{"compound": "Pd2Au3Ni3", "space_group": "C222", "method": "HSE06", "remark": "doubtful: the reference from which the result counts may be unsound", "ΔH_mix relative to Ni3Pd (I4/mmm) and Au3Pd (I4/mmm) [meV atom⁻¹]": -48.76}